Compound, System, Theory, Remark, Isotropic hyperfine parameter a for In-115 [MHz], ¹¹⁵In hyperfine coupling tensor principal component (smallest in magnitude) [MHz], Middle eigenvalue of the In-115 hyperfine matrix (ordered by magnitude) [MHz], ¹¹⁵In hyperfine coupling tensor principal component (largest in magnitude) [MHz]
amorphous InGaZnO4, "In atom (neighbours O at 2.09, 2.15, 2.17, 2.17 and 2.20 Å; nearest metal Ga at 2.93 Å; 2.76 Å from the defect) at an O vacancy with one H 2.5 Å away (charge 0; as H on metal; the missing O was bonded to 2 In and 2 Zn; the metals nearest to the vacant site are In at 2.3 Å, Zn at 2.4 Å, Zn at 2.4 Å, In at 2.8 Å and Zn at 2.9 Å)", r2SCAN, not checked against measurements; a learned potential made the glass; it may ionize in a larger cell; this method's Ga and In couplings were 30 to 70% too small in two measured radicals; the isotropic part lacks core polarization; this form is never the stable one in HSE06, 234, 232, 232, 239